With PW91, we obtain for Cd₂SSe [R3m] a calculated min. direct gap of 0.699 eV.